Crystal; Space group; Method; Result
Co5In6 intermetallic; Immm, no. 71; r2SCAN; "mean Bader basin volume (Co) 14.3 Å³; mean Bader basin volume (In) 18.2 Å³"
Sr8P5 (strontium phosphide); C2/m, no. 12; r2SCAN+rVV10; "mean Bader basin volume (Sr) 27.2 Å³; mean Bader basin volume (P) 53.9 Å³"
K2Be3Se4 (potassium beryllium selenide); P2/c, no. 13; r2SCAN; "mean Bader basin volume (K) 20.9 Å³; mean Bader basin volume (Be) 2.4 Å³; mean Bader basin volume (Se) 36.8 Å³"
C10H24ClGaN2O2; P-1; r2SCAN+rVV10; "mean Bader basin volume (N) 8.7 Å³; mean Bader basin volume (H) 6.8 Å³; mean Bader basin volume (Ga) 8.7 Å³; mean Bader basin volume (C) 8.3 Å³; mean Bader basin volume (O) 14.5 Å³; mean Bader basin volume (Cl) 31.9 Å³"